W on the Co site at the CSL interface between Si-terminated CoSi₂(111) and N-terminated TaN(0001) in the WC structure (Co replaced by a solute atom 1.0 Å from the interface, coverage one solute per 0.86 nm², 7 and 12 surface cells matched, relative rotation 10.9°, TaN strained -2.2% and -2.2%) was studied in r²SCAN (remark: not checked against measurements; an idealized interface, with no sites tried inside the TaN; a lower structure may exist; the clean interface may be only metastable), where its segregation energy from its most stable form, off the lattice sites beside an empty Co site, in bulk CoSi2 (negative if bound) equals -2.43 eV.